First-principles data

Task: estimate the r2SCAN result for Sc2HfRh5Si2 (P4/mbm).
Answer: average volume per atom 15.6 Å³/atom